compound & symmetry & case & method & nearest-neighbour Sn–C distance, charge state 0 [Å] & Δr(Sn) from the lattice site, q = 0 [Å] \\
\hline
3C-SiC & No. 216 & tin on the silicon site (Sn_Si) & HSE06 & 2.08 & 0.00 \\